{"formula": "3C polytype of SiC (F-43m) with arsenic substituting for 3.12% of the silicon at a dopant density of 1.5×10²¹ cm⁻³", "case": "regularly spaced neutral dopants, constrained to the pristine r2SCAN cell, no SO coupling", "xc": "HSE06 on r2SCAN geometries", "remark": "not checked against measurements", "number of free electrons per dopant": 1, "calculated band gap of the undoped host [eV]": 2.223}
{"formula": "InGaZnO4 (R3m) with Ti on 4% of the Ga sites (4.9×10²⁰ cm⁻³)", "case": "crystal with Ga and Zn in separate layers, periodic array of neutral dopants, at the undoped r2SCAN lattice, no spin-orbit coupling", "xc": "r2SCAN meta-GGA", "remark": "not checked against measurements", "number of free electrons per dopant": 1}